| Formula | Space group | measured | Theory | Result |
|---|---|---|---|---|
| calcium chloride | Fm-3m | CaCl2 (deformed rutile, Pnnm): static permittivity 10.5 | r²SCAN+rVV10 | static dielectric constant 8.8 |
| Eu5Ge3 | I4/mcm | - | PBE | volume 28.9 Å³ per atom |
| LuNbO4 | P2/c | - | r²SCANh | calculated band gap 4.77 eV |
| titanium monohydride | P-3m1 | - | r2SCAN | volume 9.7 Å³ per atom |
| Ag2MnPdF6 | P4/mmm | - | r²SCAN+U | volume 14.5 Å³ per atom |
| Zr2Mn2InGa | Cmcm | - | r2SCAN | density 7.20 g/cm³; cohesive energy 4.21 eV/atom; states at Fermi level 0.463 per eV per atom |
| CrVN2 | P4/mmm | - | r2SCAN | largest atomic moment 2.25 μB; magnetisation 0.41 T; size of the spin polarisation at Fermi level 73 %; lead of parallel spins over the best other order -187 meV per magnetic atom |
| LiMnSb | P4/nmm | - | PBE | density 5.16 g/cm³; energy above competing phases 2 meV/atom; cohesive energy 3.03 eV/atom |
| Ba2BiCuSe4 | Cmc21 | - | r²SCAN+rVV10 | density 6.15 g/cm³; cohesive energy 4.10 eV/atom |
| CoGeO3 | Fdd2 | - | r²SCAN+U | density 5.66 g/cm³ |
| Li5V2Mo3O10 | C2/m | - | r²SCAN+U+rVV10 | calculated least direct gap 1.37 eV |
| HfZrN3 | Pbam | - | HSE06 | calculated least direct gap 2.61 eV |
| CaPtO2 | C2/m | - | HSE06 | volume 13.3 Å³ per atom |
| CrTiO3 | P-1 | - | r²SCAN+rVV10 | net magnetic moment 0.00 μB per atom |
| K3Lu(O2)3 | Cm | - | HSE06 | calculated band gap 4.55 eV |
| CaHgZrF6 | F-43m | - | r2SCAN | density 4.51 g/cm³; cohesive energy 5.07 eV/atom |